First-principles data

| Compound | System | Method | Result |
|---|---|---|---|
| product-side complex along the gas-phase abstraction path from VCl4 + CH3 to VCl3 + CH3Cl | triplet electronic state | ωB97X-D3(BJ) | scissile V–Cl bond distance 2.41 angstrom; MBO of the V–Cl bond that breaks in the reaction 0.47; carbon–chlorine distance for the bond that the reaction forms 1.79 angstrom; Mayer bond order of the C–Cl bond formed in the reaction 0.89 |
| homogeneous gas-phase protolytic reaction between VOCl3 and N2H4 producing VO(NH2NH)Cl2 and HCl | - | ωB97X-D3(BJ) | R_V–Cl (reacting bond in reactant 1) 2.12 angstrom; V–Cl Mayer bond order in the first reactant (reacting bond) 1.12; q(V) (Hirshfeld, reactant 1) 0.45 e; H–N interatomic distance for the bond undergoing reaction in the second reactant 1.02 angstrom; Mayer's bond order for the reacting hydrogen-nitrogen bond in the second-listed reactant 0.99 |
| TS of the protolysis VCl4(g) + CH3CH(CH3)OH(g) → V(CH3CH(CH3)O)Cl3(g) + HCl(g) | on the S = 1/2 spin surface | ωB97X-D3(BJ) | interatomic distance R(V-Cl) of the cleaving bond 2.64 angstrom; breaking-bond V-Cl MBO 0.50; interatomic distance R(H-O) of the cleaving bond 1.26 angstrom; breaking-bond H-O MBO 0.33; forming V–O bond length 1.83 angstrom; Mayer bond order of the incipient V···O bond 0.80 |
| the gas-phase silylation VOCl3 + Si2Cl6 → VO(SiCl3)Cl2 + SiCl4 | - | ωB97X-D3(BJ) | R_V–Cl (reacting bond in reactant 1) 2.12 angstrom; V–Cl Mayer bond order in the first reactant (reacting bond) 1.12; q(V) (Hirshfeld, reactant 1) 0.45 e; silicon-silicon internuclear separation in the reacting bond of the second reactant 2.31 angstrom; MBO(Si–Si) for the reacting bond in the second reactant 0.90; Hirshfeld charge q(Si) at the reaction centre of the second reactant 0.24 e |